First-principles data

We ran GFN1-xTB (tight binding) on SnSi4Ge5 (space group I-4) and found that its speed of sound (shear waves, polycrystal) is 2.966 km/s and its θ_D from the mean sound velocity is 342.4 K.
When In2TeS (space group Fdd2) is calculated with PET-MAD-S 1.6 (machine-learned potential), the speed of sound (shear waves, polycrystal) is 1.660 km/s and the θ_D from the mean sound velocity is 177.7 K.